Formula, Case, Functional, Remark, "log10 of the uptake rate ratio, surface-oxidized Ru versus SiO2, 150 °C", "log10 of the uptake rate ratio, surface-oxidized Ru versus SiO2, 250 °C", "log10 of the uptake rate ratio, surface-oxidized Ru versus SiO2, 350 °C"
"Ru(0001) covered by a disordered RuO2 film with 3.8 OH per nm², modelling ruthenium's native oxide, compared with amorphous SiO2 at 4.1 OH per nm²", "initial uptake of (cyclopentadienyl)trimethoxohafnium with no inhibitor, precursor partial pressure 10 Pa", transition-state theory on optB88-vdW//r2SCAN+rVV10 (no better than guessing on published processes), "r2SCAN+rVV10 missed its lab check on sticking probabilities; first steps on ideal surfaces, not a film's selectivity; one patch of a glass that a learned potential made; the slab has a lower form; this approach missed its lab check on selectivity; uptake on oxidised Ru may be too high", 0.0, 0.0, 0.1